DFT results

compound	symmetry	system	method	result	measured
lanthanum ferrite (LaFeO₃)	#221	-	WC	magnetic moment per atom 0.53 μ_B/atom	LaFeO3 (orthorhombic perovskite, Pnma): saturation moment per atom 0.0088 μB (single crystal, in a saturating field, weak ferromagnetic moment of canted antiferromagnet)
InAgSeS	#160	periodic 1/1 multilayer	WC	heat of formation -0.39 eV/atom	-
IrCo2Ni2	P4/m	1 + 1 superlattice	PBEsol+DMFT	calculated E_g 0.00 eV	-
vanadium carbide (VC)	#194	-	DFT-PBEsol	density ρ 5.759 g cm⁻³; average distance from each atom to its closest neighbor 2.085 Å; a-axis lattice constant 2.839 Å; c-axis lattice parameter 10.40 Å; average distance from V to its 6 nearest neighbors 2.092 Å	VC (cubic, Fm-3m): density 5.71 g/cm³